DFT results

The initial uptake of tetrakis(ethylmethylamido)hafnium with no inhibitor on W(110), with half a layer of O in threefold hollows (2×1) versus amorphous SiO2 with 4.1 OH per nm² (precursor at 10 Pa) was studied in transition-state theory on r2SCAN+rVV10 (no better than guessing on published processes) (remark: this method missed its lab check on sticking probabilities; first steps on ideal surfaces, not a film's selectivity; one patch of a glass that a learned potential made; the slab has a lower form; this approach missed its lab check on selectivity; uptake on O-covered W may be too high; uptake on SiO2 may be too high), where its log10 of the uptake rate on O-covered W over that on SiO2 (150 °C) equals 0.0, its log10 of the uptake rate on O-covered W over that on SiO2 (250 °C) equals 0.0 and its log10 of the uptake rate on O-covered W over that on SiO2 (350 °C) equals 0.0.